r²SCAN ΔSCF on r²SCAN+rVV10 geometries predicts that a Cl atom (bonded to B, and to Ga of the surface) of intact adsorbed BCl3 on bare a-InGaZnO₄ surface (adsorbed at a surface density of 0.86 × 10¹⁴ per cm²) (remark: not checked against measurements; one small patch, and a learned potential made the glass; partly dissociated, with a bond stretched by over 18%; at best metastable, as a reacted form is lower) has a Cl 2p3/2 binding energy shift relative to Cl bonded to B in gas-phase BCl₃ of -1.63 eV, an initial-state term of ΔEB(Cl 2p3/2) relative to Cl attached to B in BCl₃ gas of 0.18 eV and an electronic relaxation part of the chlorine 2p3/2 XPS shift, referenced to Cl attached to B in BCl₃ vapour of -1.81 eV.
r²SCAN on HSE06 geometries gives a hafnium–oxygen divacancy (v_Hf–v_O) in monoclinic hafnium(IV) oxide (charge -3, spin 1/2, on the O site with 3 Hf at a mean 2.08 Å, about C1 symmetry, nucleus: Hf with 6 O at 2.03 to 2.23 Å, with the most spin) a net unpaired spin inside the atomic Voronoi polyhedron of 0.378 electrons.